- NaCuSi6As6 (P2/m), bands: hse06, direction: fastest, kelvin: 300, field: 100, length: 50: ensemble Monte Carlo (on r2SCAN's valleys corrected by HSE06) MC-simulated electron mobility μ<sub>n</sub> along the applied field 420 cm²/(V s)